| Formula | System | Functional | Remark | Result |
|---|---|---|---|---|
| freestanding (111)-oriented HfO₂ thin film 5 cation layers thick, cut from the ferroelectric orthorhombic Pca2_1 phase | polar axis along c, 2 O replaced by NH on each surface per 45 Å² cell | r2SCAN+rVV10 | the same calculation in HSE06 missed its lab check; sensitive to the arrangement of H; the k-mesh can miss a band edge | ionisation energy from the bulk band edge (polarisation's positive face) 5.32 eV; ionization energy from the bulk VBM at the negative polar surface 6.81 eV |
| non-crystalline In-Ga oxide of metal composition In:Ga = 1:1 | O atom (bonded to 2 In and 1 Ga at 1.83 to 2.24 Å), non-defective cell, melt-quench realization 4 | HSE06 on r2SCAN geometries | such values missed their lab check; a learned potential made the glass | ¹⁷O QCC (C_Q) 3.93 MHz |
| gas-phase DEA channel Co(CO)₂(NO)(PH₃) + e⁻ → Co(CO)₂(PH₃) + NO⁻ | - | r2SCAN-D4//ωB97X-D3(BJ) | not checked against measurements | thermodynamic threshold (T = 0 K) 2.44 eV |
| methylated amorphous SiO2 (a model of SiOCH), with 2.8 Si-CH3 and 1.4 OH per nm², carrying the product of O-H* + RuCp2 → O-Ru(C5H5)* + CpH | H2 adsorbed, 1.45 nm² supercell | r2SCAN+rVV10 | one patch of a glass that a learned potential made; the slab may have a lower form | closest H···Ru contact, H of the molecule to Ru of the surface 1.73 angstrom; maximum H–H bond elongation in the adsorbed molecule relative to the free molecule 15 %; net QTAIM (Bader) charge of the adsorbed species -0.02 e |
| InMe3 adsorbed on bare monoclinic ZrO2(-111) | non-dissociative adsorption, θ = 0.75 nm⁻² | RPA@PBEsol//r2SCAN+rVV10 | not checked against measurements | binding energy to the surface (negative if bound) -1.24 eV |
| La-doped monoclinic HfO₂ (P21/c) with La on 6.25% of cation sites and charge-compensating vacancies on 1.56% of O sites | epitaxially strained to the (001) plane of the polar phase at -2% biaxial strain, in its own lowest-energy orientation, single Hf₃₀La₂O₆₃ SQS | r²SCAN | not checked against measurements | smallest pseudocubic lattice constant 4.956 angstrom; middle pseudocubic lattice parameter 5.175 angstrom; longest pseudocubic lattice constant 5.379 angstrom |
| gaseous (SiH3)2O | name: disiloxane | ωB97M-V//ωB97X-D3(BJ) | - | change in cation energy upon geometry optimization from the neutral structure -0.39 eV |
| clean (111) surface of copper | one impact of a neutral 25 eV H atom, incidence ⊥ surface, two top-layer Cu atoms 0.71 and 1.90 Å off the incident axis, slab T = 0 K, depth from the top host atom (+ below, − above) | r2SCAN molecular dynamics | the total energy wasn't well conserved; one trajectory, not a mean; leaves out the loss to the electrons, which may be larger | Ek(projectile) at t = 0.1 fs 25.09 eV; Ek(projectile) at t = 1 fs 26.05 eV; Ek(projectile) at t = 1.9 fs 27.10 eV; Ek(projectile) at t = 2.8 fs 25.29 eV; Ek(projectile) at t = 3.8 fs 18.40 eV; Ek(projectile) at t = 4.8 fs 25.46 eV |
| the reaction Al(CH3)3Cl* + Rh(CO)2* → Al(CH3)2Cl* + Rh(CH3)(CO)2* on Al/Rh-terminated RhAl(110) | - | RPBE//rev-vdW-DF2 | a pose with a barely broken bond is lower | ΔE‡ from the separately adsorbed reactants 0.41 eV |
| clean tungsten (110) surface | inhibitor layer of chlorotrimethylsilane (bound by SiMe3Cl → SiC3H9* + Cl*), in-plane cell area 1.48 nm², areal density of 0.7 molecules/nm² | r2SCAN+rVV10 | its electronic state is in doubt | vacuum level relative to the Fermi level, E_vac − EF 4.24 eV |
| gaseous Mo(CH3)Cl3 | - | ωB97M-V//ωB97X-D3(BJ) | the singlet is spin-contaminated, so the true gap may be twice this | singlet–triplet gap (ES − ET) 37.3 kJ/mol |
| V₂GeC MAX phase | crystal structure from r2SCAN | r2SCAN + spin-orbit coupling + Boltzmann transport with a constant mean free path | the same calculation in r2SCAN missed its lab check; the mean Hall coefficient's sign depends on the scattering that is assumed | ordinary Hall coefficient for B ∥ a and ωcτ ≪ 1 at 295 K (RH < 0 for electrons) -1.72 ×10⁻¹⁰ m³/C; 295 K low-field ordinary Hall coefficient (B along c, electrons negative, holes positive) -0.182 ×10⁻¹⁰ m³/C; orientation-averaged normal Hall coefficient at 295 K (low field, negative for n-type conduction) -1.21 ×10⁻¹⁰ m³/C |
| a-InGaZnO (In:Ga:Zn = 4:1:1) | In atom (bonded to 5 O; to 6 O without the defect; 2.31 Å from the defect) at an O vacancy (charge 0; the missing O was bonded to 3 In and 1 Zn; nearest metals Zn at 1.9 Å, In at 2.0 Å, In at 2.1 Å, In at 2.3 Å and In at 3.7 Å) | r²SCAN | such values missed their lab check, which had only other elements; a learned potential made the glass; it may ionize in a larger cell | ¹¹⁵In NMR quadrupolar coupling parameter C_Q -188 MHz; quadrupolar asymmetry parameter ηQ 0.85 |
| Ru(0001) with a quarter monolayer of atomic oxygen adsorbed at hcp hollows in a (2×2) arrangement | N atom (bonded to 2 C and Si) of intact adsorbed SiH3(NiPr2), adsorbed at an areal density of 0.99/nm² | r2SCAN ΔSCF on r2SCAN+rVV10 geometries | not checked against measurements; at best metastable, as a reacted form is lower; the hole is probably overscreened in this small cell | chemical shift of the nitrogen 1s binding energy relative to nitrogen bound to 2 C and Si in SiH₃(NiPr₂) vapour, after adding the work function that the surface has before adsorption -0.41 eV; final-state (screening) part of the N 1s shift (relative to N bonded to 2 C and Si in gaseous SiH3(NiPr2), after adding the adsorbate-free surface's work function) -1.81 eV |
| non-crystalline In-Zn oxide of metal composition In:Zn = 5:1 | In atom (bonded to 4 O; 2.86 Å from the defect) at interstitial H (charge -1; as H on metal; nearest metals Zn at 1.6 Å, In at 1.9 Å, In at 2.9 Å, Zn at 3.1 Å and In at 3.5 Å) | r²SCAN | not checked against measurements; a learned potential made the glass; usually not the lowest form at this charge; without the cell's charged background, about 0.2 eV higher per unit of positive charge; with the core hole its sign may differ | In 1s binding energy shift without final-state effects, relative to the In average in the defect-free film 0.12 eV; In 1s binding energy shift without final-state effects, relative to the same atom in the absence of the defect 0.02 eV |
| Σ37 (750)[001] symmetric tilt grain boundary in fcc Al | - | r²SCAN | this method missed its lab check | GBE 0.578 J m⁻²; V_exc per unit area 0.32 angstrom |